Computed values

Compound; Symmetry; System; Method; Frequency ω at which the normalized cumulative κ_L reaches 50% [1/cm]; Frequency ω at which the normalized cumulative κ_L reaches 90% [1/cm]
LaB2O4Cl; P-1, No. 2; T/K = 300; r2SCAN meta-GGA; 113; 784
DyPtSb; F-43m, No. 216; T/K = 600; r2SCAN meta-GGA; 52; 132
MnHfBr6; P-31c, No. 163; T/K = 300; r2SCAN+U+rVV10; 26; 53
Sr2Ge (distrontium germanide); Fm-3m, No. 225; T/K = 300; r2SCAN meta-GGA; 53; 100
Bi2MgO4; C2/m, No. 12; T/K = 300; r2SCAN meta-GGA; 52; 215
ScInTe3; Cmc2_1, No. 36; T/K = 300; r2SCAN+rVV10; 28; 63
α-gallium(III) oxide; R-3c, No. 167; T/K = 600; r2SCAN meta-GGA; 95; 265
baddeleyite-type niobium oxynitride; P2_1/c, No. 14; T/K = 300; r2SCAN meta-GGA; 105; 265
Sc2InIrO8; Cmmm, No. 65; T/K = 600; r2SCAN meta-GGA; 68; 207
LaAs2P3; P2_1/m, No. 11; T/K = 600; r2SCAN meta-GGA; 56; 201
Y2GeO5; C2/c; at 300 K; r2SCAN meta-GGA; 55; 178
CaRh3B2; P6/mmm, No. 191; T/K = 300; r2SCAN meta-GGA; 126; 204
CuVO3F; P-1, No. 2; T/K = 600; r2SCAN meta-GGA; 85; 404
Pr2O2S (praseodymium oxysulfide); P-3m1, No. 164; T/K = 600; r2SCAN meta-GGA; 65; 141
AuAl5S8; F-43m; at 600 K; r2SCAN meta-GGA; 129; 241
H-phase Ti2AlC; -; T/K = 300; r2SCAN meta-GGA; 165; 254